{"formula": "the reaction Mo(OH)Cl4* → MoOCl4* + H* on Mo(110)", "xc": "rev-vdW-DF2", "remark": "this method missed its lab check; further bonds break past the saddle", "intrinsic activation energy of the surface step, from the adsorbed reactant [eV]": 0.83}
{"formula": "*CHNH → *CNH + *H over Ru(10-11)", "xc": "rev-vdW-DF2", "remark": "this method missed its lab check", "intrinsic activation energy of the surface step, from the adsorbed reactant [eV]": 0.73}
{"formula": "*CHCHCO → *CHCHC + *O over Rh(211)", "xc": "optB88-vdW//rev-vdW-DF2", "remark": "the same calculation in rev-vdW-DF2 missed its lab check", "intrinsic activation energy of the surface step, from the adsorbed reactant [eV]": 0.96}
{"formula": "surface reaction NH3_ads → NH2_ads + H_ads on Ir(111) with 13.6 × 10¹⁴ cm⁻² of preadsorbed F", "case": "A = 1.03 nm²", "xc": "optB88-vdW//rev-vdW-DF2", "remark": "the same calculation in rev-vdW-DF2 missed its lab check on clean surfaces' barriers", "intrinsic activation energy of the surface step, from the adsorbed reactant [eV]": 2.28, "Ea of the reverse step, with the products adsorbed apart as the reference [eV]": 0.84, "ETS(covered) − ETS(clean), both relative to the gas phase [eV]": -0.85}